With HSE06-D3(BJ)//r²SCAN+rVV10, we obtain for the etch step CH2F2(g) → CH2F (on 1 Ge) + F (on 1 Ge) (CH2F2 breaking its C-F bond) on bare Ge(111), with adatoms and rest atoms (2×2) (in-plane cell area of 1.66 nm²) (remark: not checked against measurements) an initial-state adsorption energy Ead (negative for binding) of -0.23 eV and a reaction energy ΔEr (product relative to isolated reactants) of -1.46 eV.
With rev-vdW-DF2//r²SCAN+rVV10, we obtain for the reaction O-SiH2(NHtBu)* + N2O → O-SiH(NHtBu)(OH)* + N2 (oxidant's insertion; following O-H* + SiH2(NHtBu)2 → O-SiH2(NHtBu)* + tBuNH2; the grafted Si is bonded to one O of the surface) on α-cristobalite SiO2(101) with a single-silanol surface concentration of 4.9 × 10¹⁴ cm⁻² (simulation cell of area 1.63 nm²) (remark: not checked against measurements) a reactant Ead (negative for exothermic adsorption) of -0.24 eV, a ΔE_rxn (separated reactants → separated products) of -3.92 eV, a pre-desorption reaction energy E_rxn (vs. separated reactants) of -4.05 eV and an E_des of the gas-phase product of 0.14 eV.
With RPBE//r²SCAN+rVV10, we obtain for the reaction Si-H* + Ti(NMe2)4 → Si-Ti(NMe2)3* + HNMe2 (ligand exchange on a hydrogen-ended surface) on Si(111), with one H on each top Si atom (1.15 nm² cell) (remark: not checked against measurements) a reactant Ead (negative for exothermic adsorption) of 0.55 eV and a ΔE_rxn (separated reactants → separated products) of 0.87 eV.